First-principles data

Q: What does DFT (r2SCAN) give for HfRu8Si7 (P4/mmm, No. 123) (remark: +2.25 eV on another face)?
A: The carbon adsorption energy calculated with the r²SCAN functional is 1.97 eV.

Q: What does DFT (r2SCAN) give for the (010) surface of KSrRh4As4 (Cmmm, No. 65)?
A: The carbon adsorption energy calculated with the r²SCAN functional is 3.73 eV.

Task: estimate the DFT (r2SCAN) result for the (11-20) surface of Gd3NiAlO7 (P6_3, No. 173).
Answer: carbon adsorption energy calculated with the r²SCAN functional 4.91 eV, DFT-r2SCAN H2O adsorption energy -1.44 eV and r²SCAN adsorption energy difference ΔE_C − ΔE_H2O 6.36 eV

Task: estimate the DFT (r2SCAN) result for the (001) surface of MnCo2 (I4/mmm, No. 139) (slab: large).
Answer: carbon adsorption energy calculated with the r²SCAN functional 1.38 eV, oxygen adsorption energy calculated with the r²SCAN functional -1.33 eV and carbon adsorption energy minus oxygen adsorption energy with the r2SCAN meta-GGA functional 2.71 eV